Simulation summary

DFT (r2SCAN) gives the Nb-Ga-Sn compound Nb$_{5}$GaSn$_{2}$ (I4/mcm) a spectral bandwidth of optical hyperbolicity of 0.00 eV, a C*$_{ab}$ of 3, a L* of 78, an a* of 0.00, a CIE 1976 colour parameter b* of 3 and a smallest eigenvalue of the plasma frequency tensor of 2.45 eV.

DFT (r2SCAN) predicts that Pd6SnPo2 (I4mm) has a spectral bandwidth of optical hyperbolicity of 0.00 eV, a C*$_{ab}$ of 6, a L* of 83, an a* of -1, a CIE 1976 colour parameter b* of 6 and a smallest eigenvalue of the plasma frequency tensor of 1.71 eV.

DFT (r2SCAN) gives the Ba-Cd-In-Pb compound BaCdIn$_{2}$Pb (I4mm) a spectral bandwidth of optical hyperbolicity of 0.00 eV, a C*$_{ab}$ of 2, a L* of 83, an a* of -2, a CIE 1976 colour parameter b* of -1 and a smallest eigenvalue of the plasma frequency tensor of 2.69 eV.

DFT (r2SCAN) gives the tin phosphide SnP$_{3}$ (R$\bar{3}$m) a spectral bandwidth of optical hyperbolicity of 0.29 eV, a C*$_{ab}$ of 5, a L* of 70, an a* of 1, a CIE 1976 colour parameter b* of -5 and a smallest eigenvalue of the plasma frequency tensor of 3.21 eV.

DFT (r2SCAN) gives NaCa$_{2}$MgPd$_{2}$Cd$_{4}$ (P4/mbm) a spectral bandwidth of optical hyperbolicity of 0.00 eV, a C*$_{ab}$ of 12, a L* of 91, an a* of -2, a CIE 1976 colour parameter b* of 12 and a smallest eigenvalue of the plasma frequency tensor of 4.38 eV.

DFT (r2SCAN) gives the Cs-Au-Sn compound Cs$_{2}$AuSn$_{2}$ (C2/c) a spectral bandwidth of optical hyperbolicity of 0.00 eV, a C*$_{ab}$ of 4, a L* of 66, an a* of -1, a CIE 1976 colour parameter b* of -3 and a smallest eigenvalue of the plasma frequency tensor of 1.32 eV.

DFT (r2SCAN) gives Sn$_{2}$SbTe (R$\bar{3}$m) a spectral bandwidth of optical hyperbolicity of 0.00 eV, a C*$_{ab}$ of 4, a L* of 88, an a* of -1, a CIE 1976 colour parameter b* of -4 and a smallest eigenvalue of the plasma frequency tensor of 6.26 eV.

DFT (r2SCAN) predicts that the titanium aluminum silicide Ti$_{2}$AlSi$_{3}$ (Amm2) has a spectral bandwidth of optical hyperbolicity of 0.00 eV, a C*$_{ab}$ of 1, a L* of 76, an a* of 1, a CIE 1976 colour parameter b* of -1 and a smallest eigenvalue of the plasma frequency tensor of 2.65 eV.

DFT (r2SCAN) predicts that the Sr-Zn compound SrZn$_{2}$ (P6/mmm) has a spectral bandwidth of optical hyperbolicity of 0.00 eV, a C*$_{ab}$ of 2, a L* of 85, an a* of 1, a CIE 1976 colour parameter b* of 2 and a smallest eigenvalue of the plasma frequency tensor of 5.45 eV.

DFT (r2SCAN) gives delta3-MoN a spectral bandwidth of optical hyperbolicity of 0.00 eV, a C*$_{ab}$ of 4, a L* of 78, an a* of 2, a CIE 1976 colour parameter b* of 3 and a smallest eigenvalue of the plasma frequency tensor of 3.33 eV.

DFT (r2SCAN) gives the tantalum sulfide TaS$_{2}$ (R3m) a spectral bandwidth of optical hyperbolicity of 0.45 eV, a C*$_{ab}$ of 15, a L* of 59, an a* of 8, a CIE 1976 colour parameter b* of 13 and a smallest eigenvalue of the plasma frequency tensor of 0.63 eV.

r2SCAN+rVV10 predicts that the cesium scandium platinum phosphide CsScPt$_{4}$P$_{2}$ (P4/mmm) has a spectral bandwidth of optical hyperbolicity of 0.00 eV, a C*$_{ab}$ of 3, a L* of 72, an a* of 2, a CIE 1976 colour parameter b* of 3 and a smallest eigenvalue of the plasma frequency tensor of 1.49 eV.

DFT (r2SCAN) predicts that Li2PdSn2 (I41/amd) has a spectral bandwidth of optical hyperbolicity of 0.00 eV, a C*$_{ab}$ of 22, a L* of 74, an a* of 16, a CIE 1976 colour parameter b* of 15 and a smallest eigenvalue of the plasma frequency tensor of 5.14 eV.

DFT (r2SCAN) gives the lithium nickel zinc silicide Li$_{6}$NiZn$_{2}$Si$_{3}$ (Imm2) a spectral bandwidth of optical hyperbolicity of 0.00 eV, a C*$_{ab}$ of 7, a L* of 72, an a* of -6, a CIE 1976 colour parameter b* of -4 and a smallest eigenvalue of the plasma frequency tensor of 3.68 eV.

r2SCAN+rVV10 gives the lithium magnesium hafnium nitride Li$_{2}$Mg$_{4}$Hf$_{9}$N$_{14}$ (C2/m) a spectral bandwidth of optical hyperbolicity of 0.00 eV, a C*$_{ab}$ of 4, a L* of 53, an a* of -4, a CIE 1976 colour parameter b* of -1 and a smallest eigenvalue of the plasma frequency tensor of 1.83 eV.

DFT (r2SCAN) gives SrSb$_{2}$SeF (P2$_{1}$/m) a spectral bandwidth of optical hyperbolicity of 0.00 eV, a C*$_{ab}$ of 0.00, a L* of 78, an a* of 0.00, a CIE 1976 colour parameter b* of 0.00 and a smallest eigenvalue of the plasma frequency tensor of 0.23 eV.

DFT (r2SCAN) gives BaCd5Zn2 (Immm) a spectral bandwidth of optical hyperbolicity of 0.00 eV, a C*$_{ab}$ of 2, a L* of 85, an a* of 1, a CIE 1976 colour parameter b* of 2 and a smallest eigenvalue of the plasma frequency tensor of 5.17 eV.

DFT (r2SCAN) gives Y4NiZn3 (Im-3m) a spectral bandwidth of optical hyperbolicity of 0.00 eV, a C*$_{ab}$ of 4, a L* of 74, an a* of 0.00, a CIE 1976 colour parameter b* of 4 and a smallest eigenvalue of the plasma frequency tensor of 3.58 eV.

DFT (r2SCAN) predicts that Pb$_{2}$SbTe (R$\bar{3}$m) has a spectral bandwidth of optical hyperbolicity of 0.00 eV, a C*$_{ab}$ of 5, a L* of 87, an a* of -3, a CIE 1976 colour parameter b* of -4 and a smallest eigenvalue of the plasma frequency tensor of 5.40 eV.

r2SCAN+rVV10 predicts that the Ba-Hg-In compound BaHg$_{2}$In$_{6}$ (P4/mmm) has a spectral bandwidth of optical hyperbolicity of 0.00 eV, a C*$_{ab}$ of 2, a L* of 92, an a* of 1, a CIE 1976 colour parameter b* of 1 and a smallest eigenvalue of the plasma frequency tensor of 4.31 eV.

DFT (r2SCAN) gives Ni2AlSi3 (C2221) a spectral bandwidth of optical hyperbolicity of 0.00 eV, a C*$_{ab}$ of 3, a L* of 74, an a* of -2, a CIE 1976 colour parameter b* of -2 and a smallest eigenvalue of the plasma frequency tensor of 3.35 eV.

DFT (r2SCAN) gives θ-TaN (P-6m2) a spectral bandwidth of optical hyperbolicity of 0.00 eV, a L* of 70, a −ε′/ε″ (633 nm) of 0.00 and a reflectance at 633 nm of 41 %.

r2SCAN+rVV10 gives the calcium indium telluride CaIn$_{2}$Te (I4/mmm) a spectral bandwidth of optical hyperbolicity of 0.79 eV, a C*$_{ab}$ of 20, a L* of 81, an a* of -4, a CIE 1976 colour parameter b* of 20 and a smallest eigenvalue of the plasma frequency tensor of 4.61 eV.

DFT (r2SCAN) predicts that the Pd-Pt-In compound PdPt$_{2}$In$_{6}$ (P$\bar{3}$m1) has a spectral bandwidth of optical hyperbolicity of 0.00 eV, a C*$_{ab}$ of 20, a L* of 82, an a* of 10, a CIE 1976 colour parameter b* of 17 and a smallest eigenvalue of the plasma frequency tensor of 7.34 eV.